## GeSi2 [I41/amd]
HSEsol results
calculated smallest direct gap: 0.992 eV

## MgCu2In2S5 [Cm, #8], +4.5% biaxial strain parallel to (010)
r2SCAN meta-GGA results
remark: doubtful: the gap is so narrow that the bands may be crossed or inverted
calculated smallest direct gap: 0.077 eV

## Mg2GeSe4 [Fd-3m, #227], under 4.5 GPa
HSE06 hybrid DFT results
calculated smallest direct gap: 0.328 eV
measured: Mg2GeSe4 (orthorhombic, Pnma) at ambient pressure: band gap 2.02 eV (single crystal)

## TiNiGe half-Heusler
GW (G0W0 from PBE) results
calculated smallest direct gap: 2.028 eV

## LaY2LuO6 [P3m1]
HSE06 hybrid DFT results
calculated smallest direct gap: 5.743 eV

## AgGaSiSe4 [I-4]
HSE06 hybrid DFT results
calculated smallest direct gap: 2.853 eV
hole mass (harmonic mean over directions): 0.831 m_e

## Na2SnGeCl6 [R3]
HSE06 hybrid DFT results
calculated smallest direct gap: 4.886 eV
hole mass (harmonic mean over directions): 2.056 m_e
shear modulus (Hill average): 3.54 GPa
Young's modulus (Hill average): 8.73 GPa
elastic constant C11: 11.84 GPa
elastic constant C12: 5.16 GPa

## In4AlAs5 [R3m]
r2SCAN+rVV10+SOC results
calculated smallest direct gap: 0.356 eV

## InAlB2P4 [Pmm2, #25], under 7.5 GPa
r2SCANh results
calculated smallest direct gap: 1.058 eV

## NaLiH4O2BrI [Pm, #6], under 8 GPa
DFT-LDA results
calculated smallest direct gap: 4.205 eV

## CsRb2PF6 [R3, #146]
revTPSS results
calculated smallest direct gap: 5.137 eV

## SrMg2TeO6 [R-3, #148], under 5 GPa
HSE06 hybrid DFT results
calculated smallest direct gap: 5.653 eV